Simulation summary

full-Heusler Ni2HfSn (space group Fm-3m), (110) surface, ending in Ni2HfSn over Ni2HfSn by r²SCAN -> work function 4.2 eV
Ba11In6O3(001) surface (space group I4/mcm), terminated by a half layer of Ba, with Ba4O3 beneath by r²SCAN -> work function 2.3 eV
diiron silicide (Fe2Si) (space group P-62m), (11-20) surface, Fe-terminated, with 3 Si beneath by r²SCAN -> work function 4.6 eV
Sc4GeTe3(010) surface (space group Cmmm), Sc2GeTe-terminated, with Sc beneath by r²SCAN -> work function 3.6 eV